{"formula": "MgZnGa", "sg": "P-6m2", "xc": "DFT (r2SCAN)", "imaginary part of the interband dielectric function at 0.5 eV": 7.0, "imaginary part of the interband dielectric function at 0.75 eV": 11, "imaginary part of the interband dielectric function at 1 eV": 12, "imaginary part of the interband dielectric function at 1.25 eV": 8.3, "imaginary part of the interband dielectric function at 1.5 eV": 12, "imaginary part of the interband dielectric function at 2 eV": 58}
{"formula": "MoPt2Ge2Si", "sg": "Pmc21, #26", "xc": "DFT (r2SCAN)", "L* value": 74, "colour parameter a*": 1, "yellowness (b*)": 0.00, "colour coordinate C* (CIELAB)": 1}
{"formula": "BaTiCuAs2", "sg": "I-4m2, #119", "xc": "DFT (r2SCAN)", "EFG tensor eigenvalue Vzz for Ba [×10²¹ V/m²]": -5.80, "quadrupole asymmetry parameter for barium": 0.00, "Ba quadrupolar coupling constant CQ (absolute value) [MHz]": 33.1, "Ba NQR frequency ν_NQR (highest line) [MHz]": 16.5, "EFG tensor eigenvalue Vzz for Ti [×10²¹ V/m²]": -0.01, "EFG tensor eigenvalue Vzz for Cu [×10²¹ V/m²]": 1.50}
{"formula": "NaCu4S4", "sg": "P-3m1, #164", "xc": "DFT (r2SCAN)", "bare intraband plasma frequency ħω_p [eV]": 2.87, "minimum unscreened plasma energy over polarizations [eV]": 0.24, "first (lowest) plasmon energy [eV]": 1.52, "transparency bandwidth above the plasmon resonance [eV]": 0.68, "solar absorptance of an opaque sample [%]": 67, "visible light transmission (VLT) through a 10 nm film [%]": 81}
{"formula": "LiH4IO6·H2O", "sg": "P-1, #2", "xc": "r2SCAN + spin-orbit coupling", "r2SCAN band gap with spin-orbit coupling [eV]": 3.42}
{"formula": "La7Ir5", "sg": "C2/m, #12", "xc": "DFT (r2SCAN)", "L* value": 76, "colour parameter a*": -1, "yellowness (b*)": 1, "colour coordinate C* (CIELAB)": 2}
{"formula": "Cu2Al2Se3S", "sg": "C2", "xc": "hybrid DFT (HSE06)", "calculated Eg [eV]": 2.47}
{"formula": "Rb3V2Cl2F5", "sg": "I4/mmm", "xc": "r2SCAN+U", "heat of formation [eV per atom]": -2.74}
{"formula": "Rb2CaPbBi2", "sg": "Ibam, #72", "xc": "r2SCAN+rVV10", "Bi quadrupolar coupling constant CQ (absolute value) [MHz]": 454, "Bi NQR frequency ν_NQR (highest line) [MHz]": 70.7}
{"formula": "PbNiIO6", "sg": "P312, #149", "xc": "DFT (r2SCAN)", "me* [m_e]": 2.10}
{"formula": "Na3Ce3GeS8", "sg": "R-3m, #166", "xc": "r2SCAN+rVV10", "average Bader volume per Na atom [Å³]": 9.4, "average Bader volume per Ce atom [Å³]": 19.0, "average Bader volume per Ge atom [Å³]": 16.4, "average Bader volume per S atom [Å³]": 32.7}
{"formula": "BaCu8Mg2V6O26", "sg": "Pm", "xc": "r2SCAN+U", "number of electrons in occupied 2p states per O atom": 5.0, "occupied O 2p band center relative to the valence band maximum [eV]": -2.96}
{"formula": "TiRuRhZn", "sg": "P4mm", "xc": "DFT (r2SCAN)", "average Bader volume per Ti atom [Å³]": 8.9, "average Bader volume per Ru atom [Å³]": 17.7, "average Bader volume per Rh atom [Å³]": 17.8, "average Bader volume per Zn atom [Å³]": 11.1}
{"formula": "Ca3Pt2Si4", "sg": "C2/m, #12", "xc": "DFT (r2SCAN)", "shear modulus G [GPa]": 45.2, "Young's modulus of elasticity [GPa]": 115, "Poisson ratio": 0.27, "ρ_calc [g/cm³]": 5.46, "B [GPa]": 78.0, "universal elastic anisotropy index": 0.89}
{"formula": "Au3Sb2", "sg": "R-3m, #166", "xc": "DFT (r2SCAN)", "⟨q_Bader⟩(Au) [e]": -0.42, "⟨q_Bader⟩(Sb) [e]": 0.63}
{"formula": "BaGaUO5", "sg": "C2/c, #15", "xc": "r2SCAN+U", "EFG tensor eigenvalue Vzz for Ba [×10²¹ V/m²]": 19.6, "quadrupole asymmetry parameter for barium": 0.40, "Ba quadrupolar coupling constant CQ (absolute value) [MHz]": 112, "Ba NQR frequency ν_NQR (highest line) [MHz]": 57.5, "EFG tensor eigenvalue Vzz for Ga [×10²¹ V/m²]": 1.99, "quadrupole asymmetry parameter for gallium": 0.64}
{"formula": "EuAu2", "sg": "Imma", "xc": "DFT (r2SCAN)", "remark": "metallic, and in good metals electrons carry most of the heat", "B/G": 3.30, "vl [km s⁻¹]": 2.78, "transverse speed of sound [km s⁻¹]": 1.29, "mean sound velocity vm [km s⁻¹]": 1.45, "Debye temperature (ΘD) [K]": 151, "minimum lattice thermal conductivity κ_min [W/(m·K)]": 0.36}
{"formula": "Hf", "sg": "P63/mmc, #194", "xc": "DFT (r2SCAN)", "electronic DOS at the Fermi energy [per eV per atom]": 1.16}
{"formula": "BaLa2Ag2Sn2", "sg": "R-3m, #166", "xc": "DFT (r2SCAN)", "L* value": 80, "colour parameter a*": -1, "yellowness (b*)": -1, "colour coordinate C* (CIELAB)": 1}
{"formula": "K2ScNpTe4", "sg": "P2/m, #10", "xc": "r2SCAN+rVV10", "Sc–Te nearest-neighbor distance [Å]": 2.98, "Np–Te nearest-neighbor distance [Å]": 3.13, "K–Te nearest-neighbor distance [Å]": 3.42}
{"formula": "Mg4AuZn", "sg": "I422", "xc": "DFT (r2SCAN)", "L* value": 93, "colour parameter a*": 1, "yellowness (b*)": 3, "colour coordinate C* (CIELAB)": 3}
{"formula": "Sr4CaAg", "sg": "P4/mmm, #123", "xc": "DFT (r2SCAN)", "remark": "metallic, and in good metals electrons carry most of the heat", "B/G": 2.63, "vl [km s⁻¹]": 2.81, "transverse speed of sound [km s⁻¹]": 1.41, "mean sound velocity vm [km s⁻¹]": 1.58, "Debye temperature (ΘD) [K]": 133, "minimum lattice thermal conductivity κ_min [W/(m·K)]": 0.25}
{"formula": "Ta12Sn3Sb", "sg": "Pmmm, #47", "xc": "DFT (r2SCAN)", "EFG tensor eigenvalue Vzz for Sb [×10²¹ V/m²]": -0.67, "quadrupole asymmetry parameter for antimony": 0.63, "Sb quadrupolar coupling constant CQ (absolute value) [MHz]": 8.78, "Sb NQR frequency ν_NQR (highest line) [MHz]": 2.47}
{"formula": "Zr8C3N4", "sg": "C2/m, #12", "xc": "DFT (r2SCAN)", "number of electrons in occupied 4d states per Zr atom": 2.6, "centroid of the occupied Zr 4d PDOS (EF = 0) [eV]": -3.57, "number of electrons in occupied 2p states per C atom": 3.3, "centroid of the occupied C 2p PDOS (EF = 0) [eV]": -3.40, "number of electrons in occupied 2p states per N atom": 4.1, "centroid of the occupied N 2p PDOS (EF = 0) [eV]": -5.01}
{"formula": "UCl2F2", "sg": "C2/m, #12", "xc": "r2SCAN+rVV10", "ΔE_hull [meV atom⁻¹]": 66, "cohesive energy per atom [eV per atom]": 5.13, "ρ_calc [g/cm³]": 5.26, "formation enthalpy with spin-orbit coupling [eV per atom]": -3.049}
{"formula": "SnIrTe", "sg": "P21, #4", "xc": "DFT (r2SCAN)", "effective mass of electrons at an angle of 5° to the crystallographic a axis [m_e]": 0.70, "electron effective mass along a direction 5° from the reciprocal axis c* [m_e]": 2.0, "electron effective mass me* along the b direction [m_e]": 3.2}
{"formula": "Li4CuTeO6", "sg": "C2, #5", "xc": "r2SCAN shifted to the HSE06 gap", "photon energy hν at the 1 per micron onset of direct absorption [eV]": 4.02, "calculated excess of the optical onset over the energy gap [eV]": 0.04, "photon energy hν at the 10 per micron onset of direct absorption [eV]": 5.23, "optical absorption coefficient for vertical transitions at a wavelength of 589 nm [per μm]": 0.00, "η_max of an ideal 0.5 μm thick solar cell (direct transitions only) [%]": 0.0}
{"formula": "TlBa2AcF8", "sg": "I-4m2, #119", "xc": "r2SCAN shifted to the HSE06 gap", "photon energy hν at the 1 per micron onset of direct absorption [eV]": 6.45, "calculated excess of the optical onset over the energy gap [eV]": 0.16, "photon energy hν at the 10 per micron onset of direct absorption [eV]": 6.45, "optical absorption coefficient for vertical transitions at a wavelength of 589 nm [per μm]": 0.00, "η_max of an ideal 0.5 μm thick solar cell (direct transitions only) [%]": 0.0}
{"formula": "BaAuF", "sg": "Cmcm", "xc": "r2SCAN+rVV10", "remark": "elastically unstable", "elastic constant C44 [GPa]": 31.1, "elastic constant C55 [GPa]": 19.3, "elastic constant C66 [GPa]": -39.5}
{"formula": "Li2FeO3", "sg": "C2, #5", "xc": "r2SCAN+U shifted to the HSE06 gap", "static refractive index n(0)": 2.47, "optical dielectric constant": 6.09, "n(589 nm)": 2.99, "Δn (long-wavelength limit)": 0.134, "birefringence at a wavelength of 589 nm": 0.065, "photon energy hν at the 1 per micron onset of direct absorption [eV]": 2.20}
{"formula": "Cs6BaF8", "sg": "Fm-3m, #225", "xc": "hybrid DFT (HSE06)", "calculated Eg [eV]": 7.05}
{"formula": "ZnSiF6", "sg": "R-3, #148", "xc": "GW (G0W0 from r2SCAN)", "calculated Eg (direct) [eV]": 11.54, "VBM quasiparticle weight Z": 0.83, "CBM quasiparticle weight Z": 0.89, "calculated band gap in the presence of spin-orbit coupling [eV]": 11.34, "calculated lowest direct energy gap with spin–orbit effects [eV]": 11.53}